Calculated properties

The reaction Si-H* + InMe3 → Si-InMe2* + CH4 (ligand exchange on a hydrogen-ended surface) on 4H-SiC(0001) fully terminated by H on the top-layer Si atoms, one per atom (0.98 nm² cell) was studied in transition-state theory on HSE06-D3(BJ)//r2SCAN+rVV10 with a CCSD(T) cluster correction (remark: not checked against measurements; on the hexagonally stacked one of this polytype's two terraces), where its decadic logarithm of the unimolecular rate constant (s⁻¹) for reaction of the adsorbed complex at 300 °C equals -4.6 and its decadic logarithm of the unimolecular rate constant (s⁻¹) for reaction of the adsorbed complex at 400 °C equals -2.1.
The reaction O-H* + AlEt3 → O-AlEt2* + C2H6 (first ligand exchange) on hydroxylated hexagonal La₂O₃(0001) surface with 10.0 OH/nm² (1.20 nm² cell) was studied in transition-state theory on r2SCAN+rVV10 (remark: this method missed its lab check on barriers), where its log k (base 10, s⁻¹) referenced to the adsorbed state, T = 100 °C equals 5.6, its log k (base 10, s⁻¹) referenced to the adsorbed state, T = 200 °C equals 7.0, its log k (base 10, s⁻¹) referenced to the adsorbed state, T = 300 °C equals 7.9 and its log k (base 10, s⁻¹) referenced to the adsorbed state, T = 400 °C equals 8.5.